Simulation summary

crystal  space group  case  theory  result
MgSnO3  P21/m  +1.5% biaxial strain in the (001) plane  HSE06+D3(BJ)  lowest zone-center optical phonon frequency (negative if imaginary) 91.05 cm-1
TaSnF6  Fm-3m  in the unit cell of FeTaF6  vdW-DF-cx  near-Fermi-level density of states (DOS, window half-width ≈ 0.2 eV) 1.505 states/eV per atom